Simulation summary

With GGA-PBEsol, we obtain for RbBrF<sub>2</sub> (P6<sub>3</sub>/mmc, no. 194) a volume of 27.0 Å³/atom.
With HSE, we obtain for ordered GeS<sub>0.5</sub>Se<sub>0.5</sub> (I4<sub>1</sub>/amd, no. 141) a volume of 20.8 Å³/atom.
With HSE12, we obtain for LaInSi<sub>2</sub> (P-3m1, no. 164) a volume of 23.5 Å³/atom.
With GGA-PBEsol, we obtain for PtBiTe (Pmn21) (+1.6% uniaxial strain along [001]) a volume of 25.9 Å³/atom.
Calculations on SnGeSi<sub>4</sub> (P3m1, no. 156) (pressurized to 1 GPa) with LAK yield a volume of 23.2 Å³/atom.
With HSE, we obtain for VPbO2 (R-3m) (+2% uniaxial strain along [1-100]) a volume of 14.4 Å³/atom.
With HSE, we obtain for Hf<sub>3</sub>NbN<sub>4</sub> (P-6m2, no. 187) a volume of 11.3 Å³/atom.
Calculations on Si7Ge9 (P3m1) with HSE yield a volume of 21.6 Å³/atom.